DFT results

1. trinickel aluminide (Ni3Al) [Pm-3m], L12-ordered, fully relaxed [100] tensile test: GGA-PBEsol (remark: past the first instability in PBEsol) bond length d of the most stretched Ni–Ni pair at a tensile strain of 27.5% 2.794 Å, bond length d of the most stretched Ni–Ni pair at a tensile strain of 30% 2.828 Å, bond length d of the most stretched Ni–Ni pair at a tensile strain of 32.5% 2.861 Å, bond length d of the most stretched Ni–Ni pair at a tensile strain of 35% 2.896 Å, bond length d of the most stretched Ni–Ni pair at a tensile strain of 37.5% 2.930 Å, bond length d of the most stretched Ni–Ni pair at a tensile strain of 40% 2.965 Å